Computed values

Formula	Symmetry	Theory	Distance to the next valence band [eV]
PbBeGeO4	Cm, #8	r2SCAN	0.49